PET-OMat-S (machine-learned potential) predicts that γ-P3N5 (+1.2% biaxial strain in the (001) plane) has an energy relative to the unstrained cell of 4.713 meV/atom and a mean in-plane stress, positive in tension of 6.338 GPa. MACE-MPA-0 (machine-learned potential) gives Co2AuCu3Sn6 (P312) (+3.6% uniaxial strain along [11-20], other dimensions held) an energy relative to the unstrained cell of 8.745 meV/atom and a uniaxial stress, positive in tension of 3.908 GPa. SevenNet-0 (machine-learned potential) predicts that Mg2GeSiO6 (Cc) (-1.2% biaxial strain in the (010) plane) has an energy relative to the unstrained cell of 2.045 meV/atom and a mean in-plane stress, positive in tension of -2.528 GPa. PET-OMat-S (machine-learned potential) gives cubic SrF2 (Fm-3m) (-0.5% biaxial strain in the (110) plane) an energy relative to the unstrained cell of 0.292 meV/atom and a mean in-plane stress, positive in tension of -0.567 GPa. SevenNet-l3i5 (machine-learned potential) predicts that GaAlP2 (P-4m2) (-1% biaxial strain in the (001) plane) has an energy relative to the unstrained cell of 1.416 meV/atom and a mean in-plane stress, positive in tension of -1.097 GPa. PET-OMAD-S (machine-learned potential) predicts that Pb2Sn2SeSTe2 (Pm) (+0.5% biaxial strain in the (001) plane) has an energy relative to the unstrained cell of 0.263 meV/atom and a mean in-plane stress, positive in tension of 0.291 GPa. PW91 predicts that Mg2OsH6 (Fm-3m) (+2% biaxial strain in the (111) plane, other dimensions held) has an energy relative to the unstrained cell of 3.020 meV/atom and a mean in-plane stress, positive in tension of 3.515 GPa. PET-OMAD-S (machine-learned potential) predicts that half-Heusler NbCoSb (F-43m) (+0.8% biaxial strain in the (001) plane) has an energy relative to the unstrained cell of 1.785 meV/atom and a mean in-plane stress, positive in tension of 2.026 GPa. DFT-PBE predicts that MgGeN2 (P3m1) (-0.8% uniaxial strain along [0001]) has an energy relative to the unstrained cell of 0.704 meV/atom and a uniaxial stress, positive in tension of -1.927 GPa. DFT-r2SCAN gives an isolated sheet of WSSe (+1.6% biaxial strain in its plane) an energy relative to the unstrained cell of 7.962 meV/atom and a mean in-plane stress, positive in tension of 2.602 N/m. CHGNet 0.3.0 (machine-learned potential) gives SnGe (F-43m) (+1% uniaxial strain along [111]) an energy relative to the unstrained cell of -0.074 meV/atom and a uniaxial stress, positive in tension of -0.094 GPa. MEAM (force field) predicts that Fe3Co (Cmmm) (-0.75% uniaxial strain along [001]) has an energy relative to the unstrained cell of 0.451 meV/atom and a uniaxial stress, positive in tension of -1.659 GPa. PET-OMAD-S (machine-learned potential) predicts that Sr5Bi3 (P6_3/mcm) (+1.5% uniaxial strain along [1-100]) has an energy relative to the unstrained cell of 1.548 meV/atom and a uniaxial stress, positive in tension of 0.857 GPa. DFT-r2SCAN gives BaSrTi2O6 (Fm-3m) (+1% uniaxial strain along [110], other dimensions held) an energy relative to the unstrained cell of 1.147 meV/atom and a uniaxial stress, positive in tension of 3.384 GPa. DFT-PBEsol gives CaZn2P2 (P-3m1) (-1% uniaxial strain along [0001]) an energy relative to the unstrained cell of 0.736 meV/atom and a uniaxial stress, positive in tension of -1.161 GPa. MACE-MPA-0 (machine-learned potential) predicts that GeSi3C (R3m) (+1.2% biaxial strain in the (0001) plane) has an energy relative to the unstrained cell of 2.310 meV/atom and a mean in-plane stress, positive in tension of 1.830 GPa.